We ran r2SCAN on SrAg2SiSTe3 (space group Cm) and found that its directionally averaged hole effective mass (harmonic mean) is 0.542 m0.
We ran r2SCAN-L on Al2BAs2Sb (space group Imm2) and found that its directionally averaged hole effective mass (harmonic mean) is 0.237 m0.
When Ag2InGaF6 (silver indium gallium fluoride) (space group #12) is calculated with PBEsol (remark: doubtful: two programs disagree under PBEsol), the directionally averaged hole effective mass (harmonic mean) is 1.024 m0.
When Zn4Se2STe (space group Pm) is calculated with r2SCAN+rVV10 (remark: doubtful), the directionally averaged hole effective mass (harmonic mean) is 0.381 m0.